Computed values

When initially bare Ge(100), with buckled dimers (p(2×2)), after adsorbing 9.4 F per nm² (1.28 nm² cell) is calculated with r2SCAN+rVV10 (remark: a rebuilt layer, which a real surface needn't reach; from a provisional projection), the mean ICOHP of the intact Ge–Ge back bonds before modification, for surface Ge bonded to 1 F of the added atoms is -4.86 eV and the mean ICOHP per intact Ge–Ge back bond in the modified surface, surface Ge carrying 1 added F is -5.18 eV.